First-principles data

| formula | symmetry | system | method | remark | result |
|---|---|---|---|---|---|
| Ru(0001) (clean surface) | - | reaction RuO4 → RuO3* + O* at a full inhibitor layer of trimethoxy(propyl)silane (bound by Si(nPr)(OMe)3 → SiC6H15O3* + ½ H2; 1.9 per nm²), simulation cell cross-section 1.57 nm² | r²SCAN+rVV10 | not checked against measurements | reaction energy to the adsorbed products, relative to the separated reactants -4.87 eV |
| gas-phase reaction S(OEt)2 → S(OEt) + OEt | - | - | PBE0-D3(BJ) | not checked against measurements | bond strength as the dissociation enthalpy at T = 298 K 249.1 kJ mol⁻¹; reaction entropy change at 298 K, 1 bar 198 J/(mol K) |
| w-GaN with 2.08% As on the anion sublattice | - | Ga₄₈N₄₇As supercell, cell shape and volume relaxed to zero stress | DFT (LDA) | the same calculation in r2SCAN+rVV10 missed its lab check | high-frequency dielectric constant perpendicular to the c axis 5.83; high-frequency dielectric constant parallel to the c axis 6.03 |
| gas-phase dissociative electron attachment e⁻ + SnH2Me2 → SnHMe2 + H⁻ | - | - | r²SCAN-D4//ωB97X-D3(BJ) | not checked against measurements | E_th (thermochemical, 0 K) 2.44 eV |
| the reaction Ir(CF3C(O)CC(CF3)O)(CO)2* → Ir(CO)2* + CF3C(O)CC(CF3)O* on Ir(111) | - | - | optB88-vdW//rev-vdW-DF2 | this method puts whole depositions too far uphill | ΔE of reaction with adsorbates at infinite separation 0.08 eV |
| MoHO₂F adsorbate on Mo(110) | - | - | rev-vdW-DF2 | - | shortest Mo_ads–Mo_surf distance 2.48 Å; shortest H–Mo bond length between adsorbate and surface 1.97 Å; shortest O–Mo bond length between adsorbate and surface 2.10 Å; r(Mo–F) within the adsorbate 1.90 Å; r(Mo–H) within the adsorbate 1.92 Å; max. Mo-O bond length (adsorbate) 2.24 Å |
| Pca2₁ Hf₀.₅Zr₀.₅O₂ with Gd on 6.25% and Ta on 6.25% of the cation sites | - | stress-free, one Hf₁₄Zr₁₄Gd₂Ta₂O₆₄ SQS, monodomain, 1 = long axis, 3 = polarization direction with fluorite as the nonpolar reference | r²SCAN+rVV10 | not checked against measurements | elastic stiffness C11 376 GPa; elastic stiffness C22 394 GPa; elastic stiffness C33 377 GPa; elastic stiffness C23 129 GPa; elastic stiffness C13 113 GPa; elastic stiffness C12 148 GPa |
| clean AlN(000-1)-(2×2) with Al adatoms | - | reaction Ga(C2H5)3(g) → Ga(C2H5)2* + C2H5* (dissociative adsorption; Ga(C2H5)2 goes to the N rest atom and C2H5 to the Al adatom) at an adatom and the nearest rest atom (bare Al and bare N), periodic surface cell, 1.00 nm² | r²SCAN+rVV10 | - | d(Ga–N) at the TS (bond formed) 1.98 Å; d(C–Al) at the TS (bond formed) 2.26 Å; TS bond length of the Ga–C bond that is cleaved 2.21 Å; lower limit of the transition-state imaginary frequency 305 cm^-1 |
| the gas-phase ion-pair formation e⁻ + WCl5(SMe) → WCl5⁻ + SMe⁺ + e⁻ | - | - | ωB97M-V//ωB97X-D3(BJ) | not checked against measurements; far from the other functionals | E_th (thermochemical, 0 K) 6.76 eV |
| HF₂⁻-mediated Si–N bond breaking in the Si(OH)₃-NHSiH₃ cluster model of silicon nitride in water | - | 1 M etchant, 3 more waters treated explicitly, associative channel | ωB97M-V/C-PCM//B3LYP-D4 | this method missed its lab check; the change with temperature is unreliable; ωB97M-V's Si-N barriers are far below those from measured etch rates | log10 of the pseudo-first-order Eyring rate constant per bond in s⁻¹ at 80 °C and 1 mol/L etchant 1.8 |
| Cu | Fm-3m | B-C pair (interstitial B and interstitial C), 108-site supercell, 3.87 Å apart, sharing 1 host neighbour, B beside 6 Cu, C beside 6 Cu | PBEsol on rescaled r²SCAN geometries | not checked against measurements; the lone B has another site of nearly the same energy | binding energy (positive for attraction) 0.115 eV |
| vacancy-compensated Ca-doped HfO₂ in the antipolar Pbca structure, 3.12% Ca on cation sites, 1.56% V_O on O sites | - | ε_xx = ε_yy = 0% referred to the polar phase's (001) plane, this phase's own lowest-energy orientation, one SQS realization, Hf₃₁CaO₆₃ | DFT (r2SCAN) | not checked against measurements | shortest lattice parameter of the pseudocubic cell 5.034 Å; intermediate pseudocubic lattice parameter 5.072 Å; longest pseudocubic lattice constant 5.251 Å |